Q: What does r²SCAN+U+rVV10 give for orthorhombic CrReF7 [C222_1, No. 20]?
A: The crystal density is 5.78 g/cm3.

Task: estimate the r²SCAN result for trigonal VWSn2 [P-3m1, No. 164].
Answer: magnetization M 0.04 μ_B/atom